First-principles data

r2SCAN run on Zn₂CdSSe₂ (Cm, monoclinic) finished: formation enthalpy = -0.84 eV/atom
AM05 run on TiMoCN (Pmm2) (remark: doubtful: it includes the strain energy of another functional's geometry) finished: formation enthalpy = -0.61 eV/atom
MS-B86bl run on MgK₂GeS₄ (I4̄2m, tetragonal) finished: formation enthalpy = -1.05 eV/atom
optPBE-vdW run on Cu₂PdZn₃ intermetallic (P4/mmm, tetragonal) finished: formation enthalpy = -0.22 eV/atom
PET-OMAD-S (machine-learned potential) run on Ir₄Sb₄TeSe₃ (R3, rhombohedral) finished: formation enthalpy = -0.44 eV/atom
HSE06 run on HfPtPdCu (I-4m2) finished: formation enthalpy = -0.89 eV/atom
PET-OMat-S (machine-learned potential) run on Sc3Co2Ga (P4/mmm) finished: formation enthalpy = -0.46 eV/atom
r2SCAN+D3(BJ)-ATM run on PdRb₂F₃Cl (Amm2, orthorhombic) finished: formation enthalpy = -2.22 eV/atom
PBEsol run on Ru₂Cu₃ intermetallic (I4/mmm, tetragonal) finished: formation enthalpy = 0.30 eV/atom
vdW-DF2 run on scandium indium oxide Sc₆In₂O (Fm3̄m, cubic) finished: formation enthalpy = -0.91 eV/atom
HSE06 run on Mg₄AuCu₃ intermetallic (P4/mmm, tetragonal) (remark: doubtful: it includes the strain energy of another functional's geometry) finished: formation enthalpy = -0.23 eV/atom
RPA@r2SCAN run on silver boride AgB (P3̄m1, trigonal) finished: formation enthalpy = 0.45 eV/atom
rVV10 run on MoZrS₂Te₂ (P6̄m2, hexagonal) finished: formation enthalpy = -0.85 eV/atom
r2SCAN+D3(BJ) run on Mg2AgAlTe4 (I-42m) (remark: doubtful: it includes the strain energy of another functional's geometry) finished: formation enthalpy = -0.71 eV/atom
SOGGA run on lead ruthenium oxide PbRu₂O₆ (P3̄1m, trigonal) finished: formation enthalpy = -1.04 eV/atom
rev-vdW-DF2 run on MgLa₂ intermetallic (Cmcm, orthorhombic) finished: formation enthalpy = -0.07 eV/atom